Calculated properties

## AuInSe2 (P-421m)
DFT (r2SCAN) results
band edge's slope at 300 K (valence edge at a fixed lattice): 0.40 meV/K
band edge's zero point shift (valence edge at a fixed lattice): 38 meV
band edge's shift at 300 K (valence edge at a fixed lattice): 138 meV

## MgZn3S4 (I-42m)
DFT (r2SCAN) results
band edge's slope at 300 K (valence edge at a fixed lattice): 0.22 meV/K
band edge's zero point shift (valence edge at a fixed lattice): 69 meV
band edge's shift at 300 K (valence edge at a fixed lattice): 111 meV

## Mg2GaO2(BO3) (Pbam)
DFT (r2SCAN) results
band edge's slope at 300 K (conduction edge at a fixed lattice): -0.27 meV/K
band edge's zero point shift (conduction edge at a fixed lattice): -230 meV
band edge's shift at 300 K (conduction edge at a fixed lattice): -268 meV

## Mo2SeS3 (P3m1)
DFT (r2SCAN) results
band edge's slope at 300 K (valence edge at a fixed lattice): 0.00 meV/K
band edge's zero point shift (valence edge at a fixed lattice): 3 meV
band edge's shift at 300 K (valence edge at a fixed lattice): 3 meV

## post-perovskite MgSiO3
DFT (r2SCAN) results
band edge's slope at 300 K (conduction edge at a fixed lattice): -0.30 meV/K
band edge's zero point shift (conduction edge at a fixed lattice): -290 meV
band edge's shift at 300 K (conduction edge at a fixed lattice): -331 meV

## Ag2ZnSiSe4 (I-4)
DFT (r2SCAN) results
band edge's slope at 300 K (valence edge at a fixed lattice): 0.07 meV/K
band edge's zero point shift (valence edge at a fixed lattice): 37 meV
band edge's shift at 300 K (valence edge at a fixed lattice): 42 meV

## AgZn2AlS4 (I-42m)
DFT (r2SCAN) results
band edge's slope at 300 K (valence edge at a fixed lattice): 0.20 meV/K
band edge's zero point shift (valence edge at a fixed lattice): 72 meV
band edge's shift at 300 K (valence edge at a fixed lattice): 104 meV

## MgHfO3 (R3c)
DFT (r2SCAN) results
band edge's slope at 300 K (conduction edge at a fixed lattice): -0.49 meV/K
band edge's zero point shift (conduction edge at a fixed lattice): -293 meV
band edge's shift at 300 K (conduction edge at a fixed lattice): -371 meV

## Ca3MoO6 (R-3)
DFT (r2SCAN) results
band edge's slope at 300 K (valence edge at a fixed lattice): 0.45 meV/K
band edge's zero point shift (valence edge at a fixed lattice): 373 meV
band edge's shift at 300 K (valence edge at a fixed lattice): 449 meV

## Ca2CdAs2 (Cmc21)
DFT (r2SCAN) results
band edge's slope at 300 K (valence edge at a fixed lattice): 0.07 meV/K
band edge's zero point shift (valence edge at a fixed lattice): 22 meV
band edge's shift at 300 K (valence edge at a fixed lattice): 36 meV

## YSc3O6 (P21/m)
DFT (r2SCAN) results
band edge's slope at 300 K (valence edge at a fixed lattice): 0.17 meV/K
band edge's zero point shift (valence edge at a fixed lattice): 226 meV
band edge's shift at 300 K (valence edge at a fixed lattice): 245 meV

## Al8SbAs7 (F-43m)
DFT (r2SCAN) results
band edge's slope at 300 K (conduction edge at a fixed lattice): -0.15 meV/K
band edge's zero point shift (conduction edge at a fixed lattice): -34 meV
band edge's shift at 300 K (conduction edge at a fixed lattice): -62 meV

## cristobalite-like GeSe2 (I-42d)
DFT (r2SCAN) results
band edge's slope at 300 K (conduction edge at a fixed lattice): -0.51 meV/K
band edge's zero point shift (conduction edge at a fixed lattice): -70 meV
band edge's shift at 300 K (conduction edge at a fixed lattice): -180 meV

## BaCu2Te2 (Pnma)
DFT (r2SCAN) results
band edge's slope at 300 K (valence edge at a fixed lattice): -0.10 meV/K
band edge's zero point shift (valence edge at a fixed lattice): 6 meV
band edge's shift at 300 K (valence edge at a fixed lattice): -22 meV

## Sr2MgSb2 (Cmc21)
DFT (r2SCAN) results
band edge's slope at 300 K (valence edge at a fixed lattice): 0.14 meV/K
band edge's zero point shift (valence edge at a fixed lattice): 31 meV
band edge's shift at 300 K (valence edge at a fixed lattice): 63 meV

## CuAu-ordered CuInS2
DFT (r2SCAN) results
band edge's slope at 300 K (conduction edge at a fixed lattice): -0.06 meV/K
band edge's zero point shift (conduction edge at a fixed lattice): -20 meV
band edge's shift at 300 K (conduction edge at a fixed lattice): -28 meV

## Ge2SeS (P21/m)
DFT (r2SCAN) results
band edge's slope at 300 K (valence edge at a fixed lattice): 0.07 meV/K
band edge's zero point shift (valence edge at a fixed lattice): 27 meV
band edge's shift at 300 K (valence edge at a fixed lattice): 36 meV

## GaAl4P5 (Imm2)
DFT (r2SCAN) results
band edge's slope at 300 K (conduction edge at a fixed lattice): -0.15 meV/K
band edge's zero point shift (conduction edge at a fixed lattice): -42 meV
band edge's shift at 300 K (conduction edge at a fixed lattice): -70 meV

## B4C (Cm)
DFT (r2SCAN) results
band edge's slope at 300 K (valence edge at a fixed lattice): 0.10 meV/K
band edge's zero point shift (valence edge at a fixed lattice): 101 meV
band edge's shift at 300 K (valence edge at a fixed lattice): 112 meV

## TcP3 (Pnma)
DFT (r2SCAN) results
band edge's slope at 300 K (conduction edge at a fixed lattice): -0.19 meV/K
band edge's zero point shift (conduction edge at a fixed lattice): -49 meV
band edge's shift at 300 K (conduction edge at a fixed lattice): -83 meV

## 1T-PtS2 (P-3m1)
DFT (r2SCAN) results
band edge's slope at 300 K (valence edge at a fixed lattice): 0.13 meV/K
band edge's zero point shift (valence edge at a fixed lattice): 17 meV
band edge's shift at 300 K (valence edge at a fixed lattice): 48 meV

## β-TaON (P21/c)
DFT (r2SCAN) results
band edge's slope at 300 K (valence edge at a fixed lattice): 0.20 meV/K
band edge's zero point shift (valence edge at a fixed lattice): 149 meV
band edge's shift at 300 K (valence edge at a fixed lattice): 180 meV

## GeTe (Pnma)
DFT (r2SCAN) results
band edge's slope at 300 K (valence edge at a fixed lattice): 0.01 meV/K
band edge's zero point shift (valence edge at a fixed lattice): 4 meV
band edge's shift at 300 K (valence edge at a fixed lattice): 6 meV

## Cu2AlBS4 (I-4)
DFT (r2SCAN) results
band edge's slope at 300 K (conduction edge at a fixed lattice): -0.23 meV/K
band edge's zero point shift (conduction edge at a fixed lattice): -64 meV
band edge's shift at 300 K (conduction edge at a fixed lattice): -109 meV